Simulation summary

compound	symmetry	method	result	expt.
Cu2S	Fm-3m	HSEsol	theoretical band gap 0.33 eV	Cu2S (chalcocite, P21/c): band gap = 1.2 eV (direct)
orthorhombic Pb$_2$BiTaO$_6$	Amm2	DFT (LDA)	harmonic average of the effective mass of holes over crystal directions 0.680 m₀	-